DFT results

| compound | space group | case | method | remark | result |
|---|---|---|---|---|---|
| Ba3Mg2Zn | P4/mmm | - | r²SCAN+SOC | - | density of states within about 0.4 eV of the Fermi level 0.887 states/eV per atom |
| In4Sn4Bi3Sb | P-43m | - | PBEsol | doubtful | density of states within about 0.4 eV of the Fermi level 0.313 states/eV per atom |
| Pt-Al compound PtAl3 | Cmcm | - | PBEsol | - | density of states within about 0.4 eV of the Fermi level 0.266 states/eV per atom |
| Ca-In-Bi compound CaIn2Bi | P4/mmm | neutral V_Ca, 32-site supercell | r²SCAN+SOC | doubtful | density of states within about 0.4 eV of the Fermi level 0.448 states/eV per atom |
| Ta-Ru compound Ta2Ru | P-3m1 | - | BEEF-vdW | - | density of states within about 0.4 eV of the Fermi level 0.545 states/eV per atom |
| YAuSi | P63mc | neutral Au vacancy, 24-atom cell | MS0 | - | density of states within about 0.4 eV of the Fermi level 0.417 states/eV per atom |
| Zr-Pt-Au-Al compound Zr3Pt2AuAl3 | P31m | Pd_Pt, sublattice concentration 1/6 | HSE06 | - | density of states within about 0.4 eV of the Fermi level 0.391 states/eV per atom |
| scandium aluminum nitride Sc6Al2N | Fm-3m | - | HSE06 | - | density of states within about 0.4 eV of the Fermi level 0.691 states/eV per atom |
| niobium oxide NbO | Pm-3m | - | MN12-L | - | density of states within about 0.4 eV of the Fermi level 0.381 states/eV per atom |
| copper telluride Cu2Te | C2/m | - | HSE06+D3(BJ) | - | density of states within about 0.4 eV of the Fermi level 0.161 states/eV per atom |
| Ca4AlSn3 | C2/c | Zr substituting for Ca, 1 in 16 | vdW-DF2 | - | density of states within about 0.4 eV of the Fermi level 0.355 states/eV per atom |
| AlAsGa3N3 | Cm | - | WC | - | density of states within about 0.4 eV of the Fermi level 0.061 states/eV per atom |
| lanthanum indium oxide La4In2O | I4/mmm | neutral V_La (next to 2 O), 35-site supercell | PBEsol | - | density of states within about 0.4 eV of the Fermi level 0.969 states/eV per atom |
| ordered Cd0.8Hg0.2O | C2/m | N_O (next to 6 Cd), sublattice concentration 1/15 | LDA | - | density of states within about 0.4 eV of the Fermi level 0.325 states/eV per atom |
| Sc3CoZn2 | P4/mmm | neutral Sc vacancy (next to 4 Co, 6 Sc and 4 Zn), 24-atom cell | HSE06 | - | density of states within about 0.4 eV of the Fermi level 0.499 states/eV per atom; spin polarisation near the Fermi level 12.31 %; largest spin moment on one atom 1.614 μB |
| NpNi2Si2 | I4/mmm | Pb substituting for Si, 1 in 16 | r2SCAN | - | density of states within about 0.4 eV of the Fermi level 0.821 states/eV per atom; spin polarisation near the Fermi level -7.25 %; net spin moment of the cell 1.884 μB; largest spin moment on one atom 3.713 μB |